r2SCAN meta-GGA run on tetragonal LuSc3S4F4 (space group #107), +1.5% (110) biaxial strain finished: softest optical mode frequency at q = 0 (negative if unstable) = 77.29 cm-1
PET-OMAD-S (machine-learned potential) run on tetragonal Cu2InGaS4 (space group #82), ε_[110] = +0.75%, uniaxial finished: softest optical mode frequency at q = 0 (negative if unstable) = 67.85 cm-1
PET-OMat-S (machine-learned potential) run on rhombohedral Sn2Si3C4Ge (space group #160), under 6 GPa finished: softest optical mode frequency at q = 0 (negative if unstable) = 67.08 cm-1
PET-MAD-S 1.6+D3(BJ) (machine-learned potential) run on MgCdHgTe3 (space group Cm) finished: softest optical mode frequency at q = 0 (negative if unstable) = 23.78 cm-1, average lattice thermal conductivity at 300 K = 1.626 W m-1 K-1, isotropic average of the lattice thermal conductivity tensor at 300 K in the absence of isotopic disorder = 1.637 W m-1 K-1
HSE06+D3 run on Pb2CdI6 (space group P-31m), -1.5% biaxial strain in the (0001) plane finished: softest optical mode frequency at q = 0 (negative if unstable) = 16.98 cm-1
r2SCAN meta-GGA run on trigonal Al4N3P (space group #156) finished: softest optical mode frequency at q = 0 (negative if unstable) = 111.4 cm-1
SevenNet-l3i5 (machine-learned potential) run on 2H-Ge, under biaxial strain of +2.4% in the (11-20) plane, other dimensions fixed finished: softest optical mode frequency at q = 0 (negative if unstable) = 66.70 cm-1
PET-OMat-S (machine-learned potential) run on tetragonal PtNi2Co3 (space group #123), fixed PtNi2Al3 cell finished: softest optical mode frequency at q = 0 (negative if unstable) = 75.43 cm-1
MACE-MPA-0+D3(BJ) (machine-learned potential) run on CuC4N2H4Cl2 (space group C2/m), at 3 GPa finished: softest optical mode frequency at q = 0 (negative if unstable) = 108.5 cm-1
DFT (PBEsol) run on tetragonal GdAuZn2Ga (space group #119) finished: softest optical mode frequency at q = 0 (negative if unstable) = 56.24 cm-1
r2SCAN meta-GGA run on trigonal BaSr2ZrAl2O9 (space group #164), under biaxial strain of +1% in the (0001) plane, other dimensions fixed finished: softest optical mode frequency at q = 0 (negative if unstable) = 105.6 cm-1
r2SCAN meta-GGA run on CdMg3Se4 (space group Pmm2) finished: softest optical mode frequency at q = 0 (negative if unstable) = 47.74 cm-1, average high-frequency dielectric constant = 4.682, isotropically averaged refractive index n(λ → ∞) = 2.164
DFT (PBEsol) run on tetragonal YTiNbIr2 (space group #119) finished: softest optical mode frequency at q = 0 (negative if unstable) = 103.8 cm-1, ρ_ph(300 K) in the ab plane = 20.62 μΩ·cm, ρ_c (phonon-limited, 300 K) = 35.95 μΩ·cm, electron-phonon coupling constant λ = 0.304, electron MFP at 300 K = 6.355 nm
MACE-MPA-0 (machine-learned potential) run on cubic MgTiCuPt (space group #216) finished: softest optical mode frequency at q = 0 (negative if unstable) = 84.82 cm-1
HSE06 hybrid DFT run on cubic NaRa2O6Br (space group #225), -1% (001) biaxial strain finished: softest optical mode frequency at q = 0 (negative if unstable) = 90.49 cm-1
rev-vdW-DF2 run on SnTeS4 (space group P2/m) finished: softest optical mode frequency at q = 0 (negative if unstable) = 63.10 cm-1
Stillinger-Weber (force field) run on monoclinic Cd3Hg3Se2S4 (space group #8) finished: softest optical mode frequency at q = 0 (negative if unstable) = 59.07 cm-1
r2SCAN+rVV10 run on SrBi2S4 (space group R-3m) finished: softest optical mode frequency at q = 0 (negative if unstable) = 29.56 cm-1
HSE06 hybrid DFT run on cubic InZn2Sn (space group #225) finished: softest optical mode frequency at q = 0 (negative if unstable) = 65.94 cm-1
r2SCAN meta-GGA run on Na3AlP2 (space group Ibam) finished: softest optical mode frequency at q = 0 (negative if unstable) = 68.06 cm-1
DFT (PBEsol) run on RbCdClBr2 (space group P21/m), -1.5% biaxial strain in the (001) plane finished: softest optical mode frequency at q = 0 (negative if unstable) = 38.97 cm-1, average high-frequency dielectric constant = 3.392, isotropically averaged refractive index n(λ → ∞) = 1.842
r2SCAN meta-GGA run on Al5P2AsSb2 (space group R3m) finished: softest optical mode frequency at q = 0 (negative if unstable) = 44.45 cm-1, average lattice thermal conductivity at 300 K = 30.55 W m-1 K-1, κ_ph(300 K) perpendicular to the c axis = 37.39 W m-1 K-1, isotropic average of the lattice thermal conductivity tensor at 300 K in the absence of isotopic disorder = 31.01 W m-1 K-1
HSE06 hybrid DFT run on MgCd2Zn4O7 (space group Cm) finished: softest optical mode frequency at q = 0 (negative if unstable) = 70.40 cm-1
rVV10 run on trigonal HgB2C8N8 (space group #164), under biaxial strain of +3% in the (0001) plane, other dimensions fixed finished: softest optical mode frequency at q = 0 (negative if unstable) = 48.96 cm-1